[scalar-relativistic r2SCAN] Ge–Au pair (neutral atoms, isolated), lowest electronic state found, the interaction energy over the bare nuclei's repulsion (remark: not checked against measurements): Coulomb screening factor for atoms 0.8 Å apart = 0.0116, Coulomb screening factor for atoms 0.9 Å apart = 0.00804, Coulomb screening factor for atoms 1 Å apart = 0.00560, Coulomb screening factor for atoms 1.1 Å apart = 0.00384, Coulomb screening factor for atoms 1.2 Å apart = 0.00260, Coulomb screening factor for atoms 1.3 Å apart = 0.00173
[scalar-relativistic r2SCAN] N–Hf pair (neutral atoms, isolated), lowest electronic state found, the interaction energy over the bare nuclei's repulsion (remark: not checked against measurements; lacks spin-orbit coupling, which matters here): Coulomb screening factor for atoms 0.8 Å apart = 0.0144, Coulomb screening factor for atoms 0.9 Å apart = 0.00913, Coulomb screening factor for atoms 1 Å apart = 0.00558, Coulomb screening factor for atoms 1.1 Å apart = 0.00321, Coulomb screening factor for atoms 1.2 Å apart = 0.00158, Coulomb screening factor for atoms 1.3 Å apart = 0.000449
[scalar-relativistic r2SCAN] Ti–W pair (neutral atoms, isolated), lowest electronic state found, the interaction energy over the bare nuclei's repulsion (remark: not checked against measurements): Coulomb screening factor for atoms 0.7 Å apart = 0.0191, Coulomb screening factor for atoms 0.8 Å apart = 0.0125, Coulomb screening factor for atoms 0.9 Å apart = 0.00814
[scalar-relativistic r2SCAN] an isolated pair of neutral Ti and Cs atoms, lowest electronic state found, the interaction energy over the bare nuclei's repulsion (remark: not checked against measurements; r2SCAN's free Ti atom has a configuration that isn't the lowest in CCSD(T)): Coulomb screening factor for atoms 1 Å apart = 0.0105, Coulomb screening factor for atoms 1.1 Å apart = 0.00772, Coulomb screening factor for atoms 1.2 Å apart = 0.00572, Coulomb screening factor for atoms 1.3 Å apart = 0.00425, Coulomb screening factor for atoms 1.4 Å apart = 0.00318, Coulomb screening factor for atoms 1.5 Å apart = 0.00237
[scalar-relativistic r2SCAN] Na–Al pair (neutral atoms, isolated), lowest electronic state found, the interaction energy over the bare nuclei's repulsion (remark: not checked against measurements): Coulomb screening factor for atoms 1.4 Å apart = 0.00602, Coulomb screening factor for atoms 1.5 Å apart = 0.00483, Coulomb screening factor for atoms 1.6 Å apart = 0.00389, Coulomb screening factor for atoms 1.8 Å apart = 0.00244, Coulomb screening factor for atoms 2 Å apart = 0.00140, Coulomb screening factor for atoms 2.2 Å apart = 0.000424
[scalar-relativistic r2SCAN] O–Mn pair (neutral atoms, isolated), lowest electronic state found, the interaction energy over the bare nuclei's repulsion (remark: not checked against measurements): Coulomb screening factor for atoms 0.125 Å apart = 0.426, Coulomb screening factor for atoms 0.15 Å apart = 0.372, Coulomb screening factor for atoms 0.2 Å apart = 0.283, Coulomb screening factor for atoms 0.25 Å apart = 0.219, Coulomb screening factor for atoms 0.3 Å apart = 0.173, Coulomb screening factor for atoms 0.35 Å apart = 0.141
[scalar-relativistic r2SCAN] an isolated pair of neutral Cu and Pt atoms, lowest electronic state found, the interaction energy over the bare nuclei's repulsion (remark: not checked against measurements): Coulomb screening factor for atoms 0.35 Å apart = 0.0851, Coulomb screening factor for atoms 0.4 Å apart = 0.0660, Coulomb screening factor for atoms 0.45 Å apart = 0.0522, Coulomb screening factor for atoms 0.5 Å apart = 0.0417, Coulomb screening factor for atoms 0.6 Å apart = 0.0264, Coulomb screening factor for atoms 0.7 Å apart = 0.0167
[scalar-relativistic r2SCAN] Sc–La pair (neutral atoms, isolated), lowest electronic state found, the interaction energy over the bare nuclei's repulsion (remark: not checked against measurements; r2SCAN's free La atom has a configuration that isn't the lowest in CCSD(T)): Coulomb screening factor for atoms 1 Å apart = 0.00978, Coulomb screening factor for atoms 1.1 Å apart = 0.00701, Coulomb screening factor for atoms 1.2 Å apart = 0.00509, Coulomb screening factor for atoms 1.3 Å apart = 0.00368, Coulomb screening factor for atoms 1.4 Å apart = 0.00263, Coulomb screening factor for atoms 1.5 Å apart = 0.00185